Calculated properties

formula & symmetry & system & method & result \\
\hline
B1 Re3 & Cmcm & [100] axis strained uniaxially by -1.6% & PET-OMat-S (machine-learned potential) & energy relative to the unstrained cell 3.481 meV/atom; uniaxial stress, positive in tension -5.637 GPa \\
Al₂O₃ (aluminum oxide) & R3m & uniaxial [0001] strain of +2.4%, laterally clamped & DFT-PBE & energy relative to the unstrained cell 5.606 meV/atom; uniaxial stress, positive in tension 8.298 GPa \\
Co2 Fe5 Ni3 & P4/mmm & strained +1.12% in shear between [001] and [110] & EAM (force field) & energy relative to the unstrained cell 0.435 meV/atom; shear stress 1.094 GPa \\
Sn4S5Se3 & Cm & -3% uniaxial strain along [010] & PBE+D3(BJ) & energy relative to the unstrained cell 7.553 meV/atom; uniaxial stress, positive in tension -3.483 GPa \\
ordered Na₀.₅Li₀.₅Ba₃N & P6̄m2 & biaxial ε_∥ = +1%, (0001) plane & MACE-MPA-0 (machine-learned potential) & energy relative to the unstrained cell 0.604 meV/atom; mean in-plane stress, positive in tension 0.219 GPa \\
NbO2 & I41/amd & +1% uniaxial strain along [110] & PET-MAD-S 1.6 (machine-learned potential) & energy relative to the unstrained cell 0.819 meV/atom; uniaxial stress, positive in tension 2.203 GPa \\
NbWMo2S8 & Cm & +2.4% uniaxial strain along [010] & PBE+D3(BJ) & energy relative to the unstrained cell 5.642 meV/atom; uniaxial stress, positive in tension 4.544 GPa \\
Zn3V2O8 & Cmce & +2.4% biaxial strain in the (100) plane & SevenNet-0+D3(BJ) (machine-learned potential) & energy relative to the unstrained cell 7.642 meV/atom; mean in-plane stress, positive in tension 4.477 GPa \\
Zn2SeTe & P3m1 & +3% shear strain between [1-100] and [0001] & MACE-MPA-0 (machine-learned potential) & energy relative to the unstrained cell 1.349 meV/atom; shear stress 0.535 GPa \\
Ca2 Mn2 N1 & P4/mmm & under biaxial strain of +1% in the (001) plane, other dimensions fixed & CHGNet 0.3.0 (machine-learned potential) & energy relative to the unstrained cell 1.429 meV/atom; mean in-plane stress, positive in tension 1.124 GPa \\
ZrO2 & P42/nmc & +3% biaxial strain in the (001) plane & MACE-MPA-0 (machine-learned potential) & energy relative to the unstrained cell 31.95 meV/atom; mean in-plane stress, positive in tension 14.03 GPa \\
ordered TaAs₀.₅P₀.₅ & Imm2 & biaxial ε_∥ = -1%, (001) plane & PET-OMat-S (machine-learned potential) & energy relative to the unstrained cell 3.695 meV/atom; mean in-plane stress, positive in tension -3.566 GPa \\